Within r²SCAN+rVV10, C12H9Cl2CuN3S (Cc, #9) is found to have a mean Bader charge (Cu) of 1.02 e, a mean Bader charge (C) of 0.20 e, a mean Bader charge (N) of -1.33 e, a mean Bader charge (H) of 0.14 e, a mean Bader charge (S) of 0.60 e and a mean Bader charge (Cl) of -0.64 e. Within r²SCAN, NbIrCuAl (F-43m, #216) is found to have a mean Bader charge (Nb) of 1.32 e, a mean Bader charge (Ir) of -2.73 e, a mean Bader charge (Cu) of -0.38 e and a mean Bader charge (Al) of 1.80 e. Within r²SCAN+rVV10, WMo2Te2Se2S2 (P3m1, #156) is found to have a mean Bader charge (W) of 1.50 e, a mean Bader charge (Mo) of 0.83 e, a mean Bader charge (Te) of -0.29 e, a mean Bader charge (Se) of -0.54 e and a mean Bader charge (S) of -0.76 e. HfZr3Co8 (R3m, #160) was studied in r²SCAN, where its mean Bader charge (Hf) equals 1.40 e, its mean Bader charge (Zr) equals 1.41 e and its mean Bader charge (Co) equals -0.71 e. CeSc2I6 (C2/m) was studied in r²SCAN+rVV10, where its mean Bader charge (Ce) equals 1.37 e, its mean Bader charge (Sc) equals 1.51 e and its mean Bader charge (I) equals -0.73 e. Ni2PtCu5 (I4/mmm) was studied in r²SCAN, where its mean Bader charge (Ni) equals -0.04 e, its mean Bader charge (Pt) equals -0.68 e and its mean Bader charge (Cu) equals 0.15 e. CaLa2Pd (Cmcm, #63) was studied in r²SCAN, where its mean Bader charge (Ca) equals 1.17 e, its mean Bader charge (La) equals 0.41 e and its mean Bader charge (Pd) equals -1.99 e. Within r²SCAN+rVV10, CsCeTeS (P-6m2, #187) is found to have a mean Bader charge (Cs) of 0.77 e, a mean Bader charge (Ce) of 1.79 e, a mean Bader charge (Te) of -1.20 e and a mean Bader charge (S) of -1.36 e. Ac(SeO4)Cl (C2/m, #12) was studied in r²SCAN, where its mean Bader charge (Ac) equals 2.42 e, its mean Bader charge (Se) equals 3.04 e, its mean Bader charge (Cl) equals -0.76 e and its mean Bader charge (O) equals -1.18 e. Within r²SCAN, Cu3SeS (P63mc) is found to have a mean Bader charge (Cu) of 0.51 e, a mean Bader charge (Se) of -0.72 e and a mean Bader charge (S) of -0.82 e. Hf2TiAuN (P4/mmm, #123) was studied in r²SCAN, where its mean Bader charge (Hf) equals 1.63 e, its mean Bader charge (Ti) equals 1.26 e, its mean Bader charge (Au) equals -2.42 e and its mean Bader charge (N) equals -2.09 e. Within r²SCAN+rVV10, Ge5Te6 (R-3m) is found to have a mean Bader charge (Ge) of 0.39 e and a mean Bader charge (Te) of -0.32 e.